Computed values

r2SCAN predicts that Ge2SiSn (space group I212121) has a mixing enthalpy with respect to P-4m2 Ge3Si and P-4m2 Sn3Si of 23.53 meV per atom.